{"compound": "a-InGaZnO4 cooled at a rate of 3 × 10¹² K/s", "system": "In atom (bonded to 5 O at 2.07 to 2.17 Å), defect-free, quenched sample 7", "method": "HSE06 on r2SCAN geometries", "remark": "such values missed their lab check, which had only other elements; a learned potential made the glass", "¹¹⁵In quadrupolar coupling constant C_Q [MHz]": -146}